First-principles data

BaRh3Al2 (P6/mmm) by SevenNet-0 (machine-learned potential) -> mean atomic volume 18.5 A^3/atom
K2AgRhF6 (Fm-3m) by PBEsol+DMFT -> highest long-lived on-site d-electron moment in the paramagnetic (PM) phase 0.020 μB, max. d-shell μ<sub>inst</sub> 0.831 μB
MgCN2 (Pnma), at 6 GPa by rMS-RPBEl -> calculated band gap 4.78 eV
tetragonal ZnRuY<sub>2</sub> (#123) by WC -> calculated band gap 0.00 eV